{"formula": "Cu2O(100) with 5.6 bridging OH per nm² (a model of copper's native oxide)", "case": "reaction Mo(C6H6)2 → Mo(C6H6)* + C6H6, 1.43 nm² cell", "xc": "optB88-vdW//r²SCAN+rVV10", "remark": "r2SCAN+rVV10 missed its lab check on barriers; a higher saddle may lie on the way; a lower path may exist; an unconfirmed saddle; its electronic state is in doubt", "activation barrier relative to the adsorbed state [eV]": 1.56}